Simulation summary

Calculations on CaMg$_{3}$O$_{4}$ in R$\bar{3}$m with DFT-HSE06 yield a calculated band gap of 5.37 eV.
Calculations on LiBO$_{2}$ in I$\bar{4}$2d with DFT-r2SCAN yield a shear elastic modulus of 120 GPa and an elastic modulus (E) of 292 GPa.
Calculations on MgAl$_{3}$SnN$_{5}$ in I$\bar{4}$ with DFT-r2SCAN yield a total magnetic moment per atom of 0.00 μB/atom.
With r²SCAN+rVV10, we obtain for Ta$_{4}$Fe$_{3}$CoSi$_{4}$ in Pm a V/N of 13.3 Å3/atom.
Calculations on TiTa$_{8}$N in P4/nmm with DFT-r2SCAN yield a V/N of 16.5 Å3/atom.
With r²SCAN+rVV10, we obtain for Cs2Sc4S5 in P-1 a total magnetic moment per atom of 0.00 μB/atom.
With DFT-HSE06, we obtain for ordered SiTe$_{1.25}$Se$_{0.75}$ in I$\bar{4}$ a calculated band gap of 2.50 eV.
Calculations on LiSm$_{2}$CuO$_{2}$Se$_{2}$ in P$\bar{4}$m2 with DFT-r2SCAN yield a theoretical density of 6.76 g/cc and a signed distance to the hull of all other phases (positive above) of -6 meV per atom.
With DFT-r2SCAN, we obtain for NaRhSn in Pnma a total magnetic moment per atom of 0.00 μB/atom.
With HSE06+D3, we obtain for CsBe$_{2}$Al$_{2}$SbTe$_{4}$ in P$\bar{4}$2$_{1}$m a total magnetic moment per atom of 0.00 μB/atom.
With DFT-r2SCAN, we obtain for La$_{3}$CuON$_{2}$ in P4/mmm a heat of formation of -1.71 eV/atom.
Calculations on interstitial H in Sc3Zr6C8 in P-31m with DFT-r2SCAN yield a binding energy of a single interstitial H atom of 1.26 eV, an effective volume of one added hydrogen atom of -1.3 Å^3 and a total magnetic moment of the cell with one extra H atom relative to the pristine cell of -0.96 μB.
Calculations on YGeTe in P$\bar{3}$m1 with DFT-HSE06 yield a calculated band gap of 0.00 eV.
With DFT-r2SCAN, we obtain for C38-type MnAlGe a theoretical density of 5.77 g/cc, a signed distance to the hull of all other phases (positive above) of 19 meV per atom, an atomization energy per atom of 3.76 eV/atom and a D(E$_{F}$) of 0.31 per eV per atom. In the lab, it shows a density of 5.65 g/cm³ (tetragonal).
With G0W0@r²SCAN, before the exciton, we obtain for Zn$_{2}$SiO$_{4}$ in Pbca a calculated G0W0 band gap without excitonic effects of 5.65 eV.
Calculations on Ti3GeO8 in C2/m with DFT-HSE06 yield a calculated band gap of 4.08 eV.
With DFT-r2SCAN, we obtain for the (111) surface of ScNi2Al in Fm-3m (no spin) a specific surface energy of 1.86 J/m^2.
Calculations on Be$_{2}$Al$_{5}$Si$_{2}$As$_{9}$ in C2 with DFT-HSE06 yield a calculated band gap of 1.06 eV.
Calculations on BaSrTiO$_{4}$ in Pnma with the study of doping limits (r²SCAN, against HSE06's band edges) yield an E$_{pin}$(p-type) − E$_{VBM}$ of 0.90 eV.
Calculations on HgAl7Cr7TaSb8O48 in C2 with r²SCAN+U yield a V/N of 10.3 Å3/atom.
With DFT-r2SCAN, we obtain for Sc$_{3}$Al in P6$_{3}$/mmc (element: Al) a surface energy of the most stable facet and termination of 1.33 J/m^2, a work function of the most stable termination of the lowest-energy surface of 3.78 eV and an Al fraction of the lowest-energy surface in top view of 24 %.
Calculations on Cs7Rb in Fm-3m with DFT-r2SCAN yield a heat of formation of 0.00 eV/atom.
With DFT-r2SCAN, we obtain for Tl2CeO3 in C2/m a total magnetic moment per atom of 0.00 μB/atom.
Calculations on LuScAs2 in I41/amd with DFT-r2SCAN yield a calculated band gap of 0.00 eV.
Calculations on HgB$_{4}$O$_{7}$ in Pmn2$_{1}$ with DFT-HSE06 yield a calculated band gap of 3.55 eV.
With DFT-r2SCAN, we obtain for ordered Ga$_{1.5}$Al$_{0.5}$O$_{3}$ in R$\bar{3}$ a V/N of 9.3 Å3/atom.
Calculations on A15 Ta with DFT-r2SCAN yield a shear elastic modulus of 70 GPa and an elastic modulus (E) of 188 GPa. Experimentally, Ta (bcc, Im-3m) has a shear modulus of 69.2 GPa and a Young's modulus of 190 GPa (293 K).
With r²SCAN+rVV10, we obtain for the (021) surface of Cs3SbS4 in Pnma a specific surface energy of 0.30 J/m^2.
Calculations on the (110) surface of La2Zr2O7 in Fd-3m with DFT-r2SCAN yield a specific surface energy of 1.34 J/m^2.
With DFT-r2SCAN, we obtain for the (1 $\bar{1}$ 0) TlGa$_{5}$(OH)$_{6}$F$_{12}$ surface in P$\bar{1}$ a specific surface energy of 0.62 J/m^2.
Calculations on Ra$_{2}$Pa$_{2}$O$_{7}$ in Cmcm with DFT-r2SCAN yield a V/N of 19.0 Å3/atom.
With DFT-r2SCAN, we obtain for La$_{3}$BiO$_{3}$ in Pnnm a heat of formation of -3.04 eV/atom.